Relaxed structures from a DFT study of interstitial F at the coincidence interface of Pnma NiSi(010) with Ta-terminated WC-type TaN(0001)

They can include metastable forms and reference structures, such as a clean host or a free molecule. Learned potentials proposed many of the starting structures, and made any amorphous part.

A slab (FN57Ni72Si72Ta76), relaxed in r2SCAN with the first 58 atoms held:
278
Lattice="5.1101 5.5699 0 -15.3303 11.1397 0 0 0 34.4" pbc="T T F"
N -0.074 0.085 13.691
N -1.903 2.437 13.698
N 1.021 2.714 13.693
N -3.801 4.75 13.738
N -0.84 5.051 13.725
N 2.139 5.364 13.677
N 0.242 7.666 13.691
N -10.554 9.184 13.733
N -7.588 9.476 13.725
N -4.634 9.766 13.745
N -12.416 11.509 13.699
N -9.488 11.824 13.68
N -6.497 12.125 13.7
N -11.359 14.149 13.678
N -8.415 14.457 13.674
N -8.675 6.841 13.757
N -5.695 7.109 13.754
N -2.747 7.384 13.77
N -1.7 10.045 13.775
Ta 0.819 4.392 15.137
Ta 1.862 7.042 15.098
Ta -7.904 11.197 15.1
Ta -12.706 13.131 15.128
Ta -9.766 13.466 15.105
Ta -6.839 13.784 15.136
Ta -0.34 1.745 15.156
Ta -2.147 4.115 15.248
Ta 3.726 4.629 15.182
Ta -7.13 6.185 15.24
Ta -4.139 6.348 15.224
Ta -1.116 6.737 15.195
Ta -8.928 8.512 15.241
Ta -5.986 8.781 15.188
Ta -3.072 9.076 15.245
Ta -0.087 9.301 15.15
Ta -13.846 10.562 15.159
Ta -10.824 10.837 15.226
Ta -4.951 11.445 15.183
Si 2.403 5.701 17.246
Ni -6.505 12.171 17.19
Ni 1.123 1.718 17.268
Si -0.159 3.743 17.339
Ni 0.737 7.537 17.307
Si -10.601 8.76 17.346
Si -7.922 10.109 17.319
Si -12.514 11.301 17.301
Si -9.82 14.911 17.269
Ni -1.857 2.303 17.388
Si -2.525 5.937 17.367
Si -5.017 9.732 17.426
Si -2.6 10.581 17.409
Ni -8.991 12.522 17.361
Ni -11.563 13.456 17.361
Si -5.064 4.278 17.529
Ni -9.11 6.964 17.486
Ni -4.237 7.472 17.526
Ni -6.747 7.99 17.485
Ni -1.676 8.162 17.463
Ta -0.317 1.745 6.503
Ta -5.16 3.797 6.535
Ta -2.203 4.093 6.522
Ta 0.757 4.384 6.508
Ta 3.72 4.674 6.5
Ta -7.036 6.135 6.544
Ta -4.082 6.433 6.542
Ta -1.127 6.73 6.529
Ta 1.832 7.024 6.513
Ta -8.913 8.476 6.529
Ta -5.958 8.771 6.54
Ta -3.004 9.069 6.544
Ta -13.758 10.533 6.501
Ta -10.796 10.822 6.509
Ta -7.837 11.113 6.519
Ta -4.88 11.408 6.534
Ta -12.685 13.173 6.5
Ta -9.722 13.462 6.502
Ta -6.761 13.753 6.514
N -0.048 0.083 7.968
N -1.935 2.432 7.981
N 1.026 2.723 7.971
N -3.819 4.775 8.005
N -0.861 5.069 7.99
N 2.1 5.362 7.974
N -8.652 6.82 8.007
N -5.698 7.114 8.014
N -2.743 7.412 8.011
N 0.214 7.707 7.996
N -10.532 9.165 7.986
N -7.575 9.456 7.998
N -4.619 9.752 8.011
N -1.666 10.049 8.014
N -12.418 11.513 7.97
N -9.458 11.803 7.977
N -6.498 12.096 7.99
N -11.344 14.153 7.967
N -8.382 14.444 7.972
Ta -0.329 1.746 9.38
Ta -5.173 3.797 9.415
Ta -2.214 4.091 9.402
Ta 0.746 4.385 9.384
Ta 3.705 4.677 9.376
Ta -7.054 6.139 9.427
Ta -4.097 6.434 9.424
Ta -1.139 6.729 9.409
Ta 1.821 7.023 9.387
Ta -8.934 8.484 9.41
Ta -5.976 8.777 9.42
Ta -3.021 9.071 9.427
Ta -13.776 10.539 9.378
Ta -10.817 10.83 9.387
Ta -7.858 11.123 9.395
Ta -4.9 11.416 9.414
Ta -12.701 13.177 9.376
Ta -9.742 13.469 9.376
Ta -6.782 13.762 9.39
N -0.055 0.083 10.824
N -1.933 2.433 10.835
N 1.021 2.723 10.824
N 2.1 5.359 10.825
N -10.544 9.173 10.845
N -12.426 11.514 10.828
N -9.472 11.806 10.831
N -6.507 12.104 10.843
N -11.352 14.155 10.82
N -8.392 14.45 10.824
N -3.821 4.771 10.866
N -0.863 5.066 10.85
N -8.66 6.827 10.871
N -5.705 7.114 10.878
N -2.748 7.409 10.876
N 0.211 7.704 10.85
N -7.586 9.46 10.856
N -4.627 9.754 10.872
N -1.673 10.047 10.881
Ta -0.326 1.747 12.269
Ta -5.168 3.787 12.303
Ta -2.205 4.087 12.304
Ta 0.755 4.381 12.273
Ta 3.706 4.676 12.266
Ta -7.055 6.138 12.331
Ta -4.093 6.426 12.326
Ta -1.135 6.72 12.303
Ta 1.833 7.02 12.264
Ta -8.935 8.492 12.311
Ta -5.978 8.777 12.313
Ta -3.019 9.065 12.332
Ta -13.778 10.54 12.269
Ta -10.822 10.831 12.289
Ta -7.861 11.127 12.272
Ta -4.901 11.421 12.305
Ta -12.703 13.177 12.261
Ta -9.748 13.473 12.253
Ta -6.784 13.772 12.279
Si -0.547 1.058 18.811
Ni 3.728 4.476 18.807
Si -7.895 13.85 18.841
Si 2.022 2.974 18.879
Ni -14.129 10.661 18.908
Si -3.301 3.021 19.017
Ni -1.589 4.53 19.007
Ni 0.967 5.109 18.957
Si -0.669 6.73 18.995
Ni -11.549 10.02 19.028
Si -10.636 12.155 18.978
Ni -4.057 5.272 19.217
Si -5.766 6.768 19.161
Si -8.234 8.353 19.187
Si -3.16 8.521 19.227
Ni -6.531 9.998 19.182
Si -5.611 12.183 19.237
Ni -1.456 10.075 19.288
Ni -8.998 10.616 19.253
Ni -3.971 10.682 19.324
Ni -1.579 2.326 20.528
Si 2.677 5.698 20.519
Ni -11.697 13.517 20.544
Si -10.005 15.011 20.549
Ni 1.033 1.663 20.55
Si 0.101 3.83 20.605
Si -12.57 11.328 20.602
Ni 0.977 7.24 20.687
Ni -9.113 12.829 20.661
Si -2.413 5.762 20.786
Ni -1.549 7.931 20.83
Si -10.048 9.381 20.772
Si -7.45 11.276 20.837
Ni -6.614 13.474 20.808
Si -4.969 3.877 20.853
Si -7.489 5.739 20.94
Ni -9.187 7.216 20.931
Ni -4.113 7.252 20.905
Ni -6.65 7.912 20.943
Si -4.987 9.431 20.918
Si -0.585 1.077 22.203
Si 1.988 2.933 22.213
Ni 3.669 4.459 22.206
Ni -14.2 10.745 22.238
Si -3.121 2.911 22.337
Ni -1.441 4.43 22.348
Ni 1.097 5.107 22.271
Ni -11.656 10.066 22.341
Si -10.77 12.265 22.263
Si -8.236 14.138 22.326
Si -0.577 6.622 22.419
Ni -9.109 10.726 22.388
Ni -3.995 5.113 22.51
Si -3.123 8.507 22.548
Si -5.698 12.202 22.522
Si -5.685 6.63 22.593
Si -8.234 8.534 22.56
Ni -6.548 10.027 22.584
Ni -1.439 10.011 22.579
Ni -4.003 10.686 22.594
Ni 1.037 1.692 23.908
Ni -1.505 2.309 23.913
Si 2.674 5.64 23.925
Ni -11.754 13.538 23.887
Si -10.043 15.07 23.898
Si 0.181 3.841 23.987
Ni 1.048 7.177 24.019
Si -12.561 11.37 23.964
Ni -9.204 12.902 23.982
Si -2.36 5.688 24.112
Si -10.138 9.496 24.063
Si -7.57 11.355 24.143
Ni -6.678 13.549 24.091
Si -4.919 3.827 24.198
Ni -4.048 7.205 24.202
Ni -9.227 7.251 24.171
Ni -1.481 7.876 24.164
Si -7.527 5.696 24.292
Ni -6.649 7.887 24.275
Si -4.977 9.415 24.277
Si -0.655 0.986 25.508
Ni 3.675 4.374 25.482
Ni -14.161 10.809 25.521
Si -2.96 2.81 25.612
Si -10.717 12.496 25.65
Ni -1.353 4.434 25.675
Ni 1.134 4.932 25.749
Ni -9.191 10.781 25.664
Si -8.284 14.245 25.669
Si 1.98 2.768 25.774
Si -0.428 6.561 25.809
Si -3.076 8.543 25.8
Si -8.375 8.668 25.755
Ni -6.643 10.094 25.819
Ni -11.694 10.236 25.785
Si -5.784 12.26 25.778
Ni -3.933 5.019 25.892
Si -5.63 6.534 25.892
Ni -1.35 9.976 25.942
Ni -4.068 10.737 25.906
Ni 1.397 6.986 27.238
Ni -6.774 7.948 27.152
Ni 0.757 1.437 27.269
Ni -4.036 7.245 27.31
Ni -9.336 7.414 27.299
Ni -1.46 7.776 27.337
Ni -6.851 13.573 27.306
Ni -11.559 13.846 27.345
Si -12.534 11.708 27.359
Si -4.799 3.49 27.473
Si -0.098 3.607 27.473
Si 2.649 4.911 27.474
Si -2.326 5.757 27.457
Si -7.598 5.97 27.524
Si -10.185 9.471 27.481
Si -10.222 15.881 27.462
Si -5.116 9.265 27.596
Si -7.99 11.501 27.556
Ni -2.547 3.571 27.691
Si -1.469 1.558 27.819
Ni -10.275 11.686 27.754
Ni -2.985 9.493 27.905
Ni -5.848 11.294 27.867
Si -9.194 13.709 27.889
F 0.267 4.212 28.93

A slab (FN57Ni72Si72Ta76), relaxed in r2SCAN with the first 58 atoms held:
278
Lattice="5.1101 5.5699 0 -15.3303 11.1397 0 0 0 34.4" pbc="T T F"
N -0.074 0.085 13.691
N -1.903 2.437 13.698
N 1.021 2.714 13.693
N -3.801 4.75 13.738
N -0.84 5.051 13.725
N 2.139 5.364 13.677
N 0.242 7.666 13.691
N -10.554 9.184 13.733
N -7.588 9.476 13.725
N -4.634 9.766 13.745
N -12.416 11.509 13.699
N -9.488 11.824 13.68
N -6.497 12.125 13.7
N -11.359 14.149 13.678
N -8.415 14.457 13.674
N -8.675 6.841 13.757
N -5.695 7.109 13.754
N -2.747 7.384 13.77
N -1.7 10.045 13.775
Ta 0.819 4.392 15.137
Ta 1.862 7.042 15.098
Ta -7.904 11.197 15.1
Ta -12.706 13.131 15.128
Ta -9.766 13.466 15.105
Ta -6.839 13.784 15.136
Ta -0.34 1.745 15.156
Ta -2.147 4.115 15.248
Ta 3.726 4.629 15.182
Ta -7.13 6.185 15.24
Ta -4.139 6.348 15.224
Ta -1.116 6.737 15.195
Ta -8.928 8.512 15.241
Ta -5.986 8.781 15.188
Ta -3.072 9.076 15.245
Ta -0.087 9.301 15.15
Ta -13.846 10.562 15.159
Ta -10.824 10.837 15.226
Ta -4.951 11.445 15.183
Si 2.403 5.701 17.246
Ni -6.505 12.171 17.19
Ni 1.123 1.718 17.268
Si -0.159 3.743 17.339
Ni 0.737 7.537 17.307
Si -10.601 8.76 17.346
Si -7.922 10.109 17.319
Si -12.514 11.301 17.301
Si -9.82 14.911 17.269
Ni -1.857 2.303 17.388
Si -2.525 5.937 17.367
Si -5.017 9.732 17.426
Si -2.6 10.581 17.409
Ni -8.991 12.522 17.361
Ni -11.563 13.456 17.361
Si -5.064 4.278 17.529
Ni -9.11 6.964 17.486
Ni -4.237 7.472 17.526
Ni -6.747 7.99 17.485
Ni -1.676 8.162 17.463
Ta -0.317 1.745 6.504
Ta -5.16 3.797 6.535
Ta -2.203 4.093 6.522
Ta 0.757 4.385 6.508
Ta 3.72 4.674 6.5
Ta -7.036 6.136 6.544
Ta -4.082 6.434 6.542
Ta -1.127 6.73 6.529
Ta 1.832 7.024 6.513
Ta -8.913 8.476 6.529
Ta -5.958 8.771 6.54
Ta -3.004 9.069 6.544
Ta -13.758 10.533 6.501
Ta -10.796 10.822 6.509
Ta -7.837 11.113 6.519
Ta -4.88 11.408 6.534
Ta -12.685 13.173 6.5
Ta -9.722 13.462 6.502
Ta -6.761 13.753 6.514
N -0.048 0.083 7.968
N -1.935 2.432 7.981
N 1.026 2.723 7.971
N -3.819 4.775 8.005
N -0.861 5.069 7.99
N 2.1 5.362 7.974
N -8.652 6.82 8.007
N -5.698 7.114 8.014
N -2.743 7.412 8.011
N 0.214 7.707 7.996
N -10.532 9.165 7.986
N -7.575 9.456 7.998
N -4.619 9.752 8.011
N -1.666 10.049 8.014
N -12.418 11.513 7.97
N -9.458 11.803 7.977
N -6.498 12.096 7.99
N -11.344 14.153 7.967
N -8.382 14.444 7.972
Ta -0.329 1.746 9.38
Ta -5.173 3.797 9.415
Ta -2.214 4.091 9.402
Ta 0.746 4.385 9.384
Ta 3.705 4.677 9.376
Ta -7.054 6.139 9.427
Ta -4.097 6.434 9.424
Ta -1.139 6.729 9.409
Ta 1.821 7.023 9.388
Ta -8.934 8.484 9.41
Ta -5.976 8.777 9.42
Ta -3.021 9.071 9.427
Ta -13.776 10.539 9.378
Ta -10.817 10.83 9.387
Ta -7.858 11.123 9.395
Ta -4.899 11.416 9.414
Ta -12.701 13.177 9.376
Ta -9.742 13.469 9.376
Ta -6.782 13.762 9.39
N -0.055 0.083 10.824
N -1.933 2.433 10.835
N 1.021 2.723 10.825
N 2.099 5.359 10.825
N -10.544 9.173 10.845
N -12.426 11.514 10.828
N -9.472 11.806 10.831
N -6.507 12.104 10.843
N -11.352 14.155 10.82
N -8.392 14.45 10.824
N -3.821 4.771 10.867
N -0.863 5.066 10.85
N -8.66 6.827 10.871
N -5.705 7.114 10.878
N -2.748 7.409 10.876
N 0.211 7.704 10.851
N -7.586 9.46 10.856
N -4.627 9.754 10.873
N -1.673 10.048 10.881
Ta -0.326 1.746 12.269
Ta -5.168 3.787 12.303
Ta -2.205 4.087 12.304
Ta 0.754 4.381 12.273
Ta 3.706 4.676 12.266
Ta -7.055 6.138 12.331
Ta -4.094 6.426 12.326
Ta -1.135 6.72 12.303
Ta 1.833 7.02 12.264
Ta -8.935 8.492 12.311
Ta -5.978 8.777 12.313
Ta -3.019 9.066 12.332
Ta -13.778 10.54 12.269
Ta -10.822 10.831 12.289
Ta -7.861 11.127 12.272
Ta -4.901 11.421 12.305
Ta -12.703 13.176 12.261
Ta -9.748 13.473 12.253
Ta -6.784 13.772 12.279
Si -0.544 1.051 18.805
Ni 3.728 4.472 18.803
Si 2.022 2.969 18.879
Ni -14.126 10.65 18.914
Si -7.945 13.867 18.875
Si -3.298 3.027 19.012
Ni -1.586 4.53 19.005
Ni 0.969 5.104 18.957
Si -0.666 6.729 18.989
Ni -11.554 10.014 19.029
Si -10.635 12.149 18.979
Ni -4.056 5.279 19.212
Si -5.769 6.774 19.162
Si -8.236 8.355 19.189
Si -3.163 8.535 19.219
Ni -6.536 10.01 19.181
Si -5.618 12.198 19.241
Ni -1.457 10.084 19.286
Ni -9.003 10.613 19.261
Ni -3.976 10.695 19.324
Ni 1.035 1.648 20.549
Ni -1.578 2.32 20.521
Si 2.679 5.694 20.511
Ni -11.7 13.502 20.538
Si 0.106 3.818 20.597
Si -12.574 11.307 20.618
Si -10.007 15.002 20.557
Ni 0.981 7.243 20.675
Ni -9.133 12.82 20.699
Si -4.967 3.883 20.841
Si -2.409 5.781 20.771
Ni -1.547 7.943 20.816
Si -10.066 9.391 20.786
Si -7.459 11.277 20.847
Ni -6.627 13.479 20.817
Si -7.489 5.753 20.937
Ni -9.191 7.226 20.936
Ni -4.112 7.267 20.893
Ni -6.65 7.925 20.944
Si -4.988 9.445 20.917
Si -0.589 1.058 22.19
Si 2 2.912 22.206
Ni 3.668 4.445 22.197
Si -3.12 2.925 22.316
Ni -1.438 4.439 22.322
Ni 1.105 5.103 22.251
Ni -14.214 10.722 22.264
Si -10.809 12.257 22.293
Si -0.563 6.633 22.401
Ni -11.676 10.062 22.38
Ni -9.125 10.727 22.406
Si -8.253 14.136 22.354
Ni -3.989 5.131 22.485
Si -3.115 8.523 22.535
Si -5.702 12.21 22.529
Si -5.677 6.644 22.587
Si -8.235 8.54 22.565
Ni -6.546 10.031 22.589
Ni -1.429 10.027 22.569
Ni -3.998 10.697 22.594
Ni 1.018 1.658 23.893
Ni -1.509 2.305 23.885
Si 0.174 3.82 23.931
Si 2.697 5.636 23.913
Ni -11.79 13.523 23.934
Ni 1.069 7.201 23.992
Si -12.601 11.321 24.045
Ni -9.223 12.883 23.984
Si -10.102 15.064 23.957
Si -2.351 5.714 24.075
Ni -1.463 7.903 24.138
Si -10.149 9.488 24.079
Si -7.567 11.354 24.147
Ni -6.687 13.543 24.113
Si -4.889 3.849 24.184
Ni -9.219 7.248 24.175
Ni -4.032 7.224 24.194
Si -7.508 5.702 24.293
Ni -6.632 7.893 24.272
Si -4.959 9.423 24.278
Si -0.652 0.982 25.483
Si -2.934 2.848 25.603
Ni 3.596 4.387 25.607
Ni -1.329 4.452 25.61
Ni 1.143 5.025 25.582
Ni -14.213 10.742 25.61
Si -10.754 12.449 25.641
Si 1.883 2.803 25.709
Ni -9.182 10.769 25.653
Si -8.303 14.205 25.688
Si -0.417 6.601 25.767
Si -3.029 8.552 25.794
Si -8.356 8.658 25.759
Ni -6.625 10.086 25.808
Si -5.773 12.251 25.786
Ni -3.881 5.043 25.886
Si -5.592 6.553 25.891
Ni -1.304 9.991 25.937
Ni -11.711 10.207 25.888
Ni -4.049 10.739 25.908
Ni 0.729 1.442 27.227
Ni 1.421 7.039 27.222
Ni -6.744 7.956 27.157
Ni -3.978 7.248 27.302
Ni -9.308 7.385 27.3
Ni -1.379 7.806 27.345
Ni -6.841 13.555 27.307
Ni -11.782 13.675 27.309
Si 0.035 3.648 27.398
Si -2.238 5.784 27.437
Si -4.71 3.538 27.484
Si -7.55 5.967 27.504
Si -10.141 9.441 27.471
Si -10.451 15.871 27.534
Si 2.274 4.817 27.606
Si -5.077 9.27 27.585
Si -12.649 11.475 27.599
Si -8.01 11.53 27.571
Ni -2.403 3.597 27.712
Ni -10.298 11.664 27.687
Si -1.491 1.488 27.82
Si -9.363 13.709 27.814
Ni -2.943 9.494 27.894
Ni -5.867 11.283 27.865
F -12.862 10.772 29.046

A slab (FN57Ni72Si72Ta76), relaxed in r2SCAN with the first 58 atoms held:
278
Lattice="5.1101 5.5699 0 -15.3303 11.1397 0 0 0 34.4" pbc="T T F"
N -0.074 0.085 13.691
N -1.903 2.437 13.698
N 1.021 2.714 13.693
N -3.801 4.75 13.738
N -0.84 5.051 13.725
N 2.139 5.364 13.677
N 0.242 7.666 13.691
N -10.554 9.184 13.733
N -7.588 9.476 13.725
N -4.634 9.766 13.745
N -12.416 11.509 13.699
N -9.488 11.824 13.68
N -6.497 12.125 13.7
N -11.359 14.149 13.678
N -8.415 14.457 13.674
N -8.675 6.841 13.757
N -5.695 7.109 13.754
N -2.747 7.384 13.77
N -1.7 10.045 13.775
Ta 0.819 4.392 15.137
Ta 1.862 7.042 15.098
Ta -7.904 11.197 15.1
Ta -12.706 13.131 15.128
Ta -9.766 13.466 15.105
Ta -6.839 13.784 15.136
Ta -0.34 1.745 15.156
Ta -2.147 4.115 15.248
Ta 3.726 4.629 15.182
Ta -7.13 6.185 15.24
Ta -4.139 6.348 15.224
Ta -1.116 6.737 15.195
Ta -8.928 8.512 15.241
Ta -5.986 8.781 15.188
Ta -3.072 9.076 15.245
Ta -0.087 9.301 15.15
Ta -13.846 10.562 15.159
Ta -10.824 10.837 15.226
Ta -4.951 11.445 15.183
Si 2.403 5.701 17.246
Ni -6.505 12.171 17.19
Ni 1.123 1.718 17.268
Si -0.159 3.743 17.339
Ni 0.737 7.537 17.307
Si -10.601 8.76 17.346
Si -7.922 10.109 17.319
Si -12.514 11.301 17.301
Si -9.82 14.911 17.269
Ni -1.857 2.303 17.388
Si -2.525 5.937 17.367
Si -5.017 9.732 17.426
Si -2.6 10.581 17.409
Ni -8.991 12.522 17.361
Ni -11.563 13.456 17.361
Si -5.064 4.278 17.529
Ni -9.11 6.964 17.486
Ni -4.237 7.472 17.526
Ni -6.747 7.99 17.485
Ni -1.676 8.162 17.463
Ta -0.317 1.745 6.504
Ta -5.16 3.797 6.535
Ta -2.203 4.093 6.522
Ta 0.757 4.385 6.508
Ta 3.72 4.674 6.5
Ta -7.036 6.136 6.544
Ta -4.082 6.434 6.542
Ta -1.127 6.73 6.529
Ta 1.832 7.024 6.513
Ta -8.913 8.476 6.529
Ta -5.958 8.771 6.54
Ta -3.004 9.069 6.544
Ta -13.758 10.533 6.501
Ta -10.796 10.822 6.509
Ta -7.837 11.113 6.519
Ta -4.88 11.408 6.535
Ta -12.685 13.173 6.5
Ta -9.722 13.462 6.502
Ta -6.761 13.753 6.514
N -0.048 0.083 7.969
N -1.935 2.432 7.981
N 1.026 2.723 7.971
N -3.819 4.775 8.005
N -0.861 5.069 7.99
N 2.1 5.362 7.974
N -8.652 6.82 8.007
N -5.698 7.114 8.014
N -2.743 7.412 8.011
N 0.214 7.707 7.996
N -10.532 9.165 7.986
N -7.575 9.456 7.999
N -4.619 9.752 8.011
N -1.666 10.049 8.014
N -12.418 11.513 7.971
N -9.458 11.803 7.977
N -6.498 12.096 7.99
N -11.344 14.153 7.967
N -8.382 14.444 7.972
Ta -0.329 1.746 9.38
Ta -5.173 3.797 9.415
Ta -2.214 4.091 9.402
Ta 0.746 4.385 9.385
Ta 3.705 4.677 9.376
Ta -7.054 6.139 9.427
Ta -4.097 6.434 9.424
Ta -1.139 6.729 9.409
Ta 1.821 7.023 9.388
Ta -8.934 8.484 9.41
Ta -5.976 8.777 9.421
Ta -3.021 9.071 9.427
Ta -13.776 10.539 9.378
Ta -10.817 10.83 9.388
Ta -7.858 11.123 9.395
Ta -4.899 11.416 9.414
Ta -12.701 13.177 9.376
Ta -9.742 13.469 9.376
Ta -6.782 13.762 9.39
N -0.055 0.083 10.825
N -1.933 2.433 10.835
N 1.021 2.723 10.825
N 2.1 5.359 10.825
N -10.544 9.173 10.845
N -12.426 11.514 10.828
N -9.472 11.806 10.831
N -6.507 12.104 10.843
N -11.352 14.155 10.82
N -8.393 14.45 10.824
N -3.821 4.771 10.867
N -0.863 5.066 10.851
N -8.66 6.827 10.871
N -5.705 7.114 10.878
N -2.748 7.409 10.877
N 0.211 7.704 10.851
N -7.586 9.46 10.856
N -4.627 9.754 10.873
N -1.673 10.047 10.881
Ta -0.326 1.747 12.269
Ta -5.168 3.787 12.303
Ta -2.205 4.087 12.304
Ta 0.754 4.381 12.273
Ta 3.706 4.676 12.267
Ta -7.055 6.138 12.331
Ta -4.093 6.426 12.326
Ta -1.135 6.72 12.303
Ta 1.833 7.02 12.264
Ta -8.935 8.492 12.311
Ta -5.978 8.777 12.313
Ta -3.019 9.066 12.332
Ta -13.778 10.54 12.27
Ta -10.822 10.831 12.289
Ta -7.862 11.127 12.272
Ta -4.901 11.421 12.305
Ta -12.703 13.176 12.261
Ta -9.748 13.473 12.254
Ta -6.785 13.772 12.279
Si -0.548 1.058 18.815
Ni 3.726 4.475 18.81
Si 2.021 2.969 18.884
Ni -14.131 10.657 18.913
Si -7.921 13.86 18.855
Si -3.295 3.019 19.016
Ni -1.585 4.529 19.009
Ni 0.97 5.104 18.959
Si -0.665 6.727 18.992
Ni -11.555 10.019 19.03
Si -10.64 12.154 18.979
Ni -4.054 5.272 19.216
Si -5.767 6.767 19.157
Si -8.239 8.356 19.184
Si -3.16 8.53 19.221
Ni -6.536 10.004 19.181
Si -5.618 12.19 19.238
Ni -1.455 10.078 19.286
Ni -9.004 10.616 19.255
Ni -3.975 10.689 19.321
Ni -1.575 2.324 20.537
Si 2.679 5.693 20.525
Ni 1.03 1.658 20.561
Si 0.105 3.832 20.614
Si -12.58 11.318 20.613
Ni -11.702 13.509 20.551
Si -10.014 15.012 20.558
Ni 0.982 7.238 20.684
Ni -9.126 12.828 20.675
Si -4.967 3.871 20.841
Si -2.405 5.765 20.786
Ni -1.548 7.934 20.821
Si -10.059 9.385 20.776
Si -7.457 11.279 20.838
Ni -6.625 13.478 20.811
Si -7.491 5.748 20.931
Ni -9.192 7.221 20.927
Ni -4.112 7.259 20.889
Ni -6.652 7.92 20.935
Si -4.988 9.437 20.912
Si -0.594 1.064 22.205
Si 1.988 2.927 22.22
Ni 3.665 4.454 22.223
Si -3.121 2.918 22.334
Ni 1.109 5.106 22.283
Ni -14.215 10.731 22.262
Si -10.783 12.262 22.277
Si -8.251 14.136 22.341
Ni -1.434 4.437 22.362
Si -0.559 6.631 22.41
Ni -11.668 10.062 22.356
Ni -9.116 10.724 22.392
Ni -4.001 5.125 22.482
Si -3.125 8.519 22.533
Si -5.703 12.206 22.521
Si -5.687 6.64 22.58
Si -8.234 8.535 22.556
Ni -6.549 10.03 22.579
Ni -1.437 10.021 22.564
Ni -4.003 10.694 22.585
Ni 1.033 1.675 23.915
Ni -1.506 2.301 23.901
Ni -11.771 13.534 23.917
Si 0.209 3.832 23.997
Si 2.666 5.614 23.973
Ni 1.055 7.184 24.021
Si -12.584 11.345 23.987
Ni -9.214 12.891 23.987
Si -10.091 15.071 23.95
Si -2.383 5.738 24.059
Ni -1.475 7.898 24.143
Si -10.133 9.479 24.062
Si -7.569 11.351 24.144
Ni -6.683 13.545 24.099
Si -4.912 3.85 24.184
Ni -9.222 7.244 24.165
Ni -4.057 7.229 24.192
Si -7.519 5.7 24.282
Ni -6.642 7.893 24.267
Si -4.973 9.428 24.273
Si -0.651 0.999 25.512
Ni -1.383 4.439 25.547
Si -2.97 2.847 25.59
Ni 3.609 4.384 25.629
Ni -14.184 10.783 25.559
Si -10.73 12.399 25.618
Ni -9.18 10.753 25.662
Si -8.298 14.221 25.675
Si 1.99 2.717 25.788
Si -0.433 6.568 25.784
Si -3.055 8.549 25.795
Si -8.364 8.646 25.756
Ni -6.638 10.087 25.817
Ni -11.698 10.198 25.785
Si -5.776 12.252 25.779
Ni 1.109 4.91 25.851
Ni -3.917 5.044 25.884
Si -5.621 6.553 25.892
Ni -1.334 9.992 25.931
Ni -4.055 10.737 25.905
Ni 1.395 7.048 27.217
Ni -6.765 7.954 27.168
Ni 0.721 1.41 27.291
Si -0.151 3.547 27.262
Ni -4.01 7.247 27.303
Ni -9.325 7.397 27.304
Ni -1.416 7.797 27.333
Ni -6.855 13.558 27.306
Ni -11.442 13.73 27.276
Si -2.276 5.779 27.429
Si -12.539 11.682 27.375
Si -4.769 3.544 27.48
Si -7.577 5.97 27.524
Si -10.181 9.441 27.486
Si -10.259 15.877 27.511
Si 2.529 5 27.617
Si -5.091 9.26 27.594
Si -7.978 11.478 27.554
Ni -2.473 3.599 27.688
Ni -10.249 11.642 27.763
Si -1.486 1.554 27.919
Ni -2.96 9.494 27.9
Ni -5.839 11.281 27.866
Si -9.166 13.686 27.93
F 2.231 4.225 29.011
